Computed values

stibnite Sb$_{2}$S$_{3}$, tin incorporated on the antimony sublattice, Wyckoff position 4c, coordinated by 5 S at an average distance of 2.70 Å | r2SCAN+rVV10 with HSE06 band edges (remark: this method missed its lab check) | charge-state transition level (+/-) referenced to the VBM: 0.66 eV | charge-state transition level (+/-) under the CBM: 1.17 eV
alpha-quartz GeO$_{2}$, hydrogen–vacancy defect pair ($\mathrm{H_{i}}$–$\mathrm{V_{Ge}}$), charge -3, atom: O with 1 H at 1.06 Å and 1 Ge at 1.72 Å, 1.1 Å from the defect | PBEsol ΔSCF on r2SCAN geometries (remark: such values missed their lab check; an unsure alignment) | ΔBE(O 1s) vs. defect-free bulk: -2.33 eV
Cu(100) with adsorbed GeH$_{4}$ and no other surface species or termination layer, coverage 0.99 per nm², reacted: split into GeH3 (on Cu) and H (on Cu), 1 Ge-H bond opened | rev-vdW-DF2 | shortest adsorbate–surface Ge–Cu distance: 2.50 Å
amorphous SiO2 with 4.1 OH per nm², band of the symmetric Si-O stretch of OH bonded to Si (mixed with the Si-O stretch of OH bonded to Si; bend of OH bonded to Si; one mode per cell) at the reacting site before the step O-H* + SiMe3Cl → O-SiMe3* + HCl, 1.5 nm² cell | rev-vdW-DF2 (remark: such values missed their lab check in r2SCAN+rVV10; one small patch, and a learned potential made the glass) | ω$_{harm}$: 945 cm^-1
ZrSi2 in Cmcm, Sb migration by the vacancy mechanism, on Si's site, paired with a vacancy of Si, axes c < a < b | optB86b-vdW on r2SCAN geometries (remark: not checked against measurements) | binding energy of the solute–vacancy pair (positive values mean binding): 0.24 eV
oxidation of the Si-Si bond in the silicon cluster model Si(SiH$_{3}$)(OH)$_{2}$-SiH$_{3}$ by Br$_{2}$ in aqueous solution, 3 additional explicit water molecules, 1 M etchant, single-step oxidation | r2SCAN-D4/SMD//B3LYP-D4 (remark: this method missed its lab check) | Gibbs energy change ΔG for forming the prereaction complex from the separated reactants at 25 °C: 17.8 kJ/mol | Gibbs energy of the transition state relative to the separated reactants (2 Si-Br bonds form, Si-Si breaks and Br-Br breaks, 25 °C): 32.7 kJ/mol | ΔG of the product complex vs. separated reactants (25 °C): -327.5 kJ/mol
amorphous oxide of In and Zn in the atomic ratio 5:1, In atom (bonded to 5 O; 3.60 Å from the defect) at interstitial H (charge -1; as a hydroxyl; nearest metals Zn at 2.5 Å, In at 2.6 Å, In at 2.9 Å, In at 2.9 Å and In at 3.0 Å) | HSE06 on r2SCAN geometries (remark: such values missed their lab check, which had only other elements; a learned potential made the glass; it may ionize in a larger cell; metals trap two of the electrons, and in HSE06 such forms are almost never as stable as charge +1) | ¹¹⁵In quadrupolar coupling constant C_Q: 74 MHz
diamond (C), substitutional technetium dopant, net spin moment: 2 μB for charge +1, 1 μB for charge 0 | DD-r2SCAN (remark: such values missed their lab check) | E$_{em}$^vert (e⁻ capture, initial q = +1): 4.12 eV | Franck-Condon photoionization energy for electron release from charge 0: 4.20 eV | vertical emission energy for radiative capture of a hole by the defect in charge state 0: 1.38 eV | vertical photoionization energy for hole emission from charge state +1: 1.46 eV
monoclinic HfO$_{2}$, nitrogen–tin defect pair ($\mathrm{N_{i}}$–$\mathrm{Sn_{Hf}}$), ground-state structure at each charge state q | r2SCAN (remark: the supercell may bias an open shell's anisotropy; not checked against measurements) | lowest eigenvalue of the elastic dipole tensor in charge state 0 (positive for lattice expansion): -3.5 eV | middle principal value of the elastic dipole tensor P$_{ij}$ at q = 0 (positive = expands the crystal): 9.5 eV | largest eigenvalue of the defect force-dipole tensor at charge 0 (positive when the defect expands the lattice): 14.1 eV
I adatom on the Rh(111) surface with an initial CO areal density of 9.9 nm⁻², 1.01 nm² surface supercell | r2SCAN+rVV10//rev-vdW-DF2 (remark: the same calculation in rev-vdW-DF2 missed its lab check on clean surfaces; the slab's lower magnetic state isn't used) | ΔE$_{ads}$ (negative for stable adsorption): -2.66 eV | ΔΔE_ads vs. clean surface (positive = weaker binding): 0.96 eV
the reaction cyclo[CCH(O)CH2CH2CHCHCH2CH2]* → cyclo[CCH(O)CH2CH2CCHCH2CH2]* + H* on Ir(100) | harmonic transition-state theory on r2SCAN+rVV10//rev-vdW-DF2 (remark: the same calculation in rev-vdW-DF2 missed its lab check on barriers) | lg(k$_{fwd}$/s⁻¹) at 200 °C: 13.0 | lg(k$_{fwd}$/s⁻¹) at 300 °C: 13.1 | lg(k$_{fwd}$/s⁻¹) at 400 °C: 13.1 | log10 of the reverse rate constant in s⁻¹ at 300 °C, per site at unit coverages: 6.5
Si, tin–gold defect pair ($\mathrm{Sn_{Si}}$–$\mathrm{Au_{Si}}$), charge 0, spin 1/2, about Cs symmetry, nucleus: Si with 4 Si at 2.36 to 2.37 Å, 3.82 Å from the atom with the most spin, mean of 2 alike | PBEsol on HSE06 geometries (remark: the isotropic part lacks core polarization) | isotropic hyperfine constant a(²⁹Si): -9.49 MHz | anisotropic HF interaction constant b for ²⁹Si (defined by A∥ = a + 2b): -2.36 MHz